Calculated properties

1. LaI2Br in Cmcm: r2SCAN+rVV10 lattice thermal conductivity in its best direction at 300 K by the Boltzmann equation in r2SCAN 2.48 W/(m K)
2. NaH2AsO4·H2O in P212121, #19: r²SCAN lattice thermal conductivity in its best direction at 300 K by the Boltzmann equation in r2SCAN 1.72 W/(m K)
3. O6Se2Ti in P21/c, #14: r²SCAN lattice thermal conductivity in its best direction at 300 K by the Boltzmann equation in r2SCAN 1.83 W/(m K)
4. Ca4TiN4 in P-1: r²SCAN lattice thermal conductivity in its best direction at 300 K by the Boltzmann equation in r2SCAN 5.50 W/(m K)
5. CuInS4Si in I-4, #82: r2SCAN+rVV10 lattice thermal conductivity in its best direction at 300 K by the Boltzmann equation in r2SCAN 9.78 W/(m K)
6. OSb2Se2 in C2/m, #12: r2SCAN+rVV10 lattice thermal conductivity in its best direction at 300 K by the Boltzmann equation in r2SCAN 4.48 W/(m K)
7. ordered Mg0.25Cd0.75S in I-42m, #121, temperature: 300: r2SCAN+rVV10 lattice thermal conductivity in its best direction at 300 K by the Boltzmann equation in r2SCAN 7.45 W/(m K), mean lattice thermal conductivity with one isotope of each element at 300 K by the Boltzmann equation in r2SCAN 7.42 W/(m K), share of the heat-carrying phonons' scattering that is by four-phonon collisions at 300 K by the Boltzmann equation in r2SCAN 24.2 %, free path beyond which half of the heat is carried at 300 K by the Boltzmann equation in r2SCAN 149.4 nm, lattice thermal conductivity along a at 300 K by the Boltzmann equation in r2SCAN 7.45 W/(m K), lattice thermal conductivity along b at 300 K by the Boltzmann equation in r2SCAN 7.45 W/(m K)
8. MgZnO2 in P3m1: r²SCAN lattice thermal conductivity in its best direction at 300 K by the Boltzmann equation in r2SCAN 51.38 W/(m K), rise in the lattice thermal conductivity in r2SCAN at 300 K with one isotope of each element 8.94 %
9. O6Sc2Te in P321, #150: r²SCAN lattice thermal conductivity in its best direction at 300 K by the Boltzmann equation in r2SCAN 7.89 W/(m K)
10. chalcopyrite AlLiTe2: r2SCAN+rVV10 lattice thermal conductivity in its best direction at 300 K by the Boltzmann equation in r2SCAN 7.55 W/(m K)
11. O8SiTi3 in P-43m, #215: r²SCAN lattice thermal conductivity in its best direction at 300 K by the Boltzmann equation in r2SCAN 3.75 W/(m K)
12. spinel MgSc2Te4: r²SCAN lattice thermal conductivity in its best direction at 300 K by the Boltzmann equation in r2SCAN 4.05 W/(m K)
13. Al2SbAs in I-42d: r2SCAN+rVV10 lattice thermal conductivity in its best direction at 300 K by the Boltzmann equation in r2SCAN 42.81 W/(m K)
14. scheelite O4SrW in I41/a, #88: r²SCAN lattice thermal conductivity in its best direction at 300 K by the Boltzmann equation in r2SCAN 3.16 W/(m K)
15. CrO3Sc in R3c, #161, temperature: 300: r²SCAN (remark: without scattering by spins) lattice thermal conductivity in its best direction at 300 K by the Boltzmann equation in r2SCAN 22.65 W/(m K), mean lattice thermal conductivity with one isotope of each element at 300 K by the Boltzmann equation in r2SCAN 21.49 W/(m K), lattice thermal conductivity along a at 300 K by the Boltzmann equation in r2SCAN 20.81 W/(m K), lattice thermal conductivity along b at 300 K by the Boltzmann equation in r2SCAN 20.81 W/(m K), lattice thermal conductivity along c at 300 K by the Boltzmann equation in r2SCAN 22.65 W/(m K)
16. Er2O2Te in C2/c, #15, temperature: 300: r²SCAN lattice thermal conductivity in its best direction at 300 K by the Boltzmann equation in r2SCAN 8.25 W/(m K), mean lattice thermal conductivity with one isotope of each element at 300 K by the Boltzmann equation in r2SCAN 6.08 W/(m K), share of the heat-carrying phonons' scattering that is by four-phonon collisions at 300 K by the Boltzmann equation in r2SCAN 8.2 %, free path beyond which half of the heat is carried at 300 K by the Boltzmann equation in r2SCAN 14.5 nm, lattice thermal conductivity along a at 300 K by the Boltzmann equation in r2SCAN 3.02 W/(m K), lattice thermal conductivity along b at 300 K by the Boltzmann equation in r2SCAN 8.25 W/(m K)
17. BaO14Ta8 in Pbam, #55: r²SCAN lattice thermal conductivity in its best direction at 300 K by the Boltzmann equation in r2SCAN 11.63 W/(m K)
18. HfMgO3 in R3c, #161: r²SCAN lattice thermal conductivity in its best direction at 300 K by the Boltzmann equation in r2SCAN 13.54 W/(m K)
19. Al5Sb3Te3 in Pmm2, #25: r2SCAN+rVV10 lattice thermal conductivity in its best direction at 300 K by the Boltzmann equation in r2SCAN 12.55 W/(m K)
20. Y3TaO7 in C2221: r²SCAN lattice thermal conductivity in its best direction at 300 K by the Boltzmann equation in r2SCAN 3.16 W/(m K)
21. CuInMg2Se4 in I-42m, #121, temperature: 300: r²SCAN lattice thermal conductivity in its best direction at 300 K by the Boltzmann equation in r2SCAN 7.09 W/(m K), mean lattice thermal conductivity with one isotope of each element at 300 K by the Boltzmann equation in r2SCAN 6.78 W/(m K), share of the heat-carrying phonons' scattering that is by four-phonon collisions at 300 K by the Boltzmann equation in r2SCAN 21.0 %, free path beyond which half of the heat is carried at 300 K by the Boltzmann equation in r2SCAN 90.7 nm, lattice thermal conductivity along a at 300 K by the Boltzmann equation in r2SCAN 7.09 W/(m K), lattice thermal conductivity along b at 300 K by the Boltzmann equation in r2SCAN 7.09 W/(m K)
22. tetrarooseveltite (AsBiO4): r²SCAN lattice thermal conductivity in its best direction at 300 K by the Boltzmann equation in r2SCAN 2.89 W/(m K)
23. BeI4Li2 in I-42m, #121: r2SCAN+rVV10 lattice thermal conductivity in its best direction at 300 K by the Boltzmann equation in r2SCAN 1.33 W/(m K)
24. Ra2Sn in Pnma, #62: r²SCAN lattice thermal conductivity in its best direction at 300 K by the Boltzmann equation in r2SCAN 0.65 W/(m K)